{"compound": "In-for-Ta substitution in amorphous TaB2", "system": "mean over sites", "method": "PBEsol on r2SCAN geometries", "remark": "not checked against measurements; a learned potential made the glass; some hops end in hardly any well; only 2 sites gave a value; sites were chosen for an easy hop of the host's atom", "energy barrier for hopping into an adjacent Ta vacancy [eV]": 0.69, "E_a(vacancy hop) − E_a(Ta self-hop), from barrier difference minus vacancy binding [eV]": -2.03}
{"compound": "breaking of the Ga-N bond in a cluster model of GaN, Ga(NH2)2(NH3)-NHGa(NH2)2(NH3), on reaction with HF2⁻ in the aqueous phase", "system": "3 further explicit waters, etchant at 1 mol/L, a path on which the metal first binds the new group", "method": "ωB97M-V/SMD//B3LYP-D4", "remark": "this method missed its lab check; the metal has fewer neighbors than in many solids, so may react far more easily than its film; the metal may hold too few waters; ωB97M-V's barriers on metals are below measured ones; forms with a further bridge, which can be much lower, were left out", "gas-phase electronic component of the free-energy barrier at 25 °C [kJ mol⁻¹]": 98.7, "implicit solvation contribution to the free energy barrier at 25 °C [kJ mol⁻¹]": -37.0, "ΔZPE term of the free-energy barrier ΔG‡ at 25 °C [kJ mol⁻¹]": -8.8, "thermal correction to ΔH‡ at 25 °C (ZPE not included) [kJ mol⁻¹]": -0.7, "entropy correction (-TΔS) to the Gibbs activation energy at 25 °C [kJ mol⁻¹]": 0.2}
{"compound": "clean Rh(111)", "system": "C atom (bonded to H and 2 C, and to Rh of the surface; one of 3 alike) of intact adsorbed Ru(EtCp)2, coverage 1.01 per nm²", "method": "r2SCAN on r2SCAN+rVV10 geometries", "remark": "partly dissociated, with a bond stretched by over 18%", "ground-state Bader charge of C [e]": -0.08, "q_Bader(C) with the core hole (hole charge included) [e]": -1.15, "Bader electrons gained by the adsorbate upon core-hole creation (overestimates the charge transfer)": 0.90, "initial-state C 1s CLS range over like atoms (max − min) [eV]": 0.10}
{"compound": "alpha-GeSe", "space_group": "Pnma", "system": "Pt on Ge's site", "method": "r2SCAN+rVV10 with HSE06 band edges", "remark": "a further charge may be stable", "maximum stable charge state [e]": 0.00}